Simulation summary

formula & space group & case & functional & remark & energy of substitution [eV] \\
\hline
SnAg₂BeSe₄ & No. 121 & Zn_Be center, 1/4 substitution & vdW-DF3-opt2 & doubtful: it includes the strain energy of another functional's geometry & 0.22 \\
ZrTi2C3 & I4/mmm & Si substituting for C (next to 2 Ti and 4 Zr), 1 in 15 & BEEF-vdW & doubtful: it includes the strain energy of another functional's geometry & 3.48 \\
cubic CaSiO$_{3}$ perovskite & - & substitutional tantalum impurity at the calcium site, 1 in 8 & N12 & doubtful: the cell's symmetry or starting geometry may have kept it from a lower structure & 9.89 \\
K$_{2}$B$_{2}$S$_{7}$ & P$\bar{1}$ & substitutional strontium impurity at the potassium site, 1 in 8 & DFT (r2SCAN) & - & -0.62 \\
Ag$_{2}$Cu & P$\bar{3}$m1 & substitutional cadmium impurity at the silver site (site 1 of 3), 1 in 24 & r2SCAN+SOC & doubtful: it includes the strain energy of another functional's geometry & -0.20 \\
Se & Pm-3m & P substituting for Se, 1 in 32 & DFT (LDA) & doubtful & 0.35 \\
Cd$_{2}$Hg$_{2}$Se$_{3}$Te & P1 & substitutional bismuth impurity at the mercury site (next to 2 Se and 2 Te), 1 in 8 & r2SCAN+D3(BJ) & doubtful: it includes the strain energy of another functional's geometry & 1.16 \\
SnS$_{2}$ & I4$_{1}$/amd & substitutional lutetium impurity at the tin site, 1 in 8 & DFT (PBEsol) & - & -2.33 \\